Simulation summary

Q: What does r2SCAN give for NbPd$_{15}$Sn$_4$ (P4/mmm, No. 123)?
A: The CIELAB lightness is 85, the a* is -1, the CIE b* is 5 and the chroma (C*$_{ab}$) is 5.

Task: estimate the r2SCAN result for Sr$_2$ZnAl$_4$Si$_3$ (P$\bar{4}$m2, No. 115).
Answer: CIELAB lightness 79, a* 0.00, CIE b* -2 and chroma (C*$_{ab}$) 2

Task: estimate the r2SCAN result for ScZrPt$_2$ (Cmcm, No. 63).
Answer: CIELAB lightness 77, a* -2, CIE b* 14 and chroma (C*$_{ab}$) 14

Q: What does r2SCAN give for Pt7Sn (Fm-3m)?
A: The CIELAB lightness is 85, the a* is -1, the CIE b* is 5 and the chroma (C*$_{ab}$) is 5.